DFT results

IrNiZr in P6<sub>3</sub>/mmc by r2SCAN => bulk modulus K 221 GPa
Ba2MgAl7 in P-4m2 by r²SCAN+rVV10 => bulk modulus K 52 GPa